- C19H16BrNO (P21): r2SCAN+rVV10 E_f -0.05 eV atom⁻¹
- SrY2Pd3 (P4/mmm): DFT (r2SCAN) E_f -0.80 eV atom⁻¹